In₂Te₃ (indium(III) telluride) (space group I4₁md), V(Te) defect / DD-RSH-CAM (remark: further charges may be stable) / transition level ε(+2/0) measured from the VBM 0.57 eV / transition level ε(+2/0) measured down from the CBM 1.73 eV / transition level ε(0/-2) measured from the VBM 1.64 eV / transition level ε(0/-2) measured down from the CBM 0.67 eV
ordered BeTe₀.₆Se₀.₄ (space group I-4m2), V(Te) defect, Wyck. 4f, x/a = 0, y/b = 0.5, z/c = 0.64 / DD-RSH-CAM (remark: further charges may be stable) / transition level ε(+2/+1) measured from the VBM 1.43 eV / transition level ε(+2/+1) measured down from the CBM 1.53 eV / transition level ε(+1/0) measured from the VBM 1.55 eV / transition level ε(+1/0) measured down from the CBM 1.40 eV / transition level ε(0/-2) measured from the VBM 2.66 eV / transition level ε(0/-2) measured down from the CBM 0.29 eV
C (carbon) (space group Fd-3m), Na(C) defect / DD-RSH-CAM / transition level ε(+1/0) measured from the VBM 1.94 eV / transition level ε(+1/0) measured down from the CBM 3.64 eV / transition level ε(0/-1) measured from the VBM 3.62 eV / transition level ε(0/-1) measured down from the CBM 1.96 eV / transition level ε(-1/-2) measured from the VBM 4.37 eV / transition level ε(-1/-2) measured down from the CBM 1.21 eV
monoclinic ZrO2 (space group P21/c), Sr on Zr's site next to Sr on Zr's site / HSE06 hybrid DFT (remark: the host may rearrange around Sr_Zr–Sr_Zr(0); the host may rearrange around Sr_Zr–Sr_Zr(-2)) / transition level ε(0/-2) measured from the VBM 1.46 eV / transition level ε(0/-2) measured down from the CBM 3.75 eV
Th3P4-type zirconium(IV) nitride, Al(Zr) defect / DD-RSH-CAM / transition level ε(+1/-1) measured from the VBM 0.21 eV / transition level ε(+1/-1) measured down from the CBM 1.23 eV
Na14Mg2Te9 (space group P-3), Sb on Te's site, site 6g at 0.05 0.69 0.66 / HSE06 hybrid DFT / transition level ε(+3/+1) measured from the VBM 0.25 eV / transition level ε(+3/+1) measured down from the CBM 2.77 eV / transition level ε(+1/0) measured from the VBM 0.77 eV / transition level ε(+1/0) measured down from the CBM 2.26 eV / transition level ε(0/-1) measured from the VBM 1.52 eV / transition level ε(0/-1) measured down from the CBM 1.50 eV
Y₂TeSe₂ (space group Immm), Yᵢ defect / r2SCAN+rVV10 with HSE06 band edges (remark: further charges may be stable) / transition level ε(+3/+2) measured from the VBM 1.51 eV / transition level ε(+3/+2) measured down from the CBM 0.63 eV / transition level ε(+2/+1) measured from the VBM 1.92 eV / transition level ε(+2/+1) measured down from the CBM 0.22 eV
low quartz (silica), Mg(Si)-Mg(Si) pair / PBE0 (remark: Mg_Si–Mg_Si(-3) may not be converged; Mg_Si–Mg_Si can rearrange into a lower defect) / transition level ε(-2/-3) measured from the VBM 5.18 eV
berlinite (aluminum phosphate), F(O) defect, direct coordinates 0.12 0.71 0.27, Wyckoff symbol 6c / r2SCAN with HSE06 band edges / transition level ε(+1/-1) measured from the VBM 4.52 eV / transition level ε(+1/-1) measured down from the CBM 3.19 eV
Ba₂MgC₆O₆N₆ (space group R-3), N(O) defect / r2SCAN with HSE06 band edges / transition level ε(+2/+1) measured from the VBM 0.83 eV / transition level ε(+2/+1) measured down from the CBM 4.86 eV / transition level ε(+1/0) measured from the VBM 1.45 eV / transition level ε(+1/0) measured down from the CBM 4.24 eV / transition level ε(0/-1) measured from the VBM 2.82 eV / transition level ε(0/-1) measured down from the CBM 2.88 eV
CsYCdSe3 (space group Cmcm), Gd on Cd's site / HSE06 hybrid DFT (remark: 4f levels left out) / transition level ε(+1/0) measured from the VBM 2.60 eV / transition level ε(+1/0) measured down from the CBM 0.53 eV / transition level ε(0/-1) measured from the VBM 3.10 eV / transition level ε(0/-1) measured down from the CBM 0.04 eV
ZnGeAsP (space group Cc), Ge vacancy / r2SCAN with HSE06 band edges / transition level ε(0/-2) measured from the VBM 1.31 eV / transition level ε(0/-2) measured down from the CBM 0.30 eV / transition level ε(-2/-3) measured from the VBM 1.38 eV / transition level ε(-2/-3) measured down from the CBM 0.23 eV / transition level ε(-3/-4) measured from the VBM 1.38 eV / transition level ε(-3/-4) measured down from the CBM 0.23 eV
Cu2MgSiTe4 (space group I-42m), P on Si's site / r2SCAN+rVV10 with HSE06 band edges / transition level ε(+1/0) measured from the VBM 0.66 eV / transition level ε(+1/0) measured down from the CBM 0.90 eV / transition level ε(0/-1) measured from the VBM 1.11 eV / transition level ε(0/-1) measured down from the CBM 0.45 eV
B4 zinc oxide, Si(O) defect / HSE06 hybrid DFT (remark: further charges may be stable) / transition level ε(+4/+2) measured from the VBM 1.69 eV / transition level ε(+4/+2) measured down from the CBM 0.84 eV / transition level ε(+2/+1) measured from the VBM 2.40 eV / transition level ε(+2/+1) measured down from the CBM 0.13 eV / transition level ε(+1/0) measured down from the CBM 0.03 eV
MgAl₂Se₄ (space group R-3m), Mg(Al) defect / r2SCAN+rVV10 with HSE06 band edges (remark: further charges may be stable) / transition level ε(0/-1) measured from the VBM 0.59 eV / transition level ε(0/-1) measured down from the CBM 1.49 eV
LaCuOS (lanthanum copper oxysulfide) (space group P4/nmm), Hᵢ defect / HSE06 hybrid DFT / transition level ε(+1/-1) measured from the VBM 1.56 eV / transition level ε(+1/-1) measured down from the CBM 1.33 eV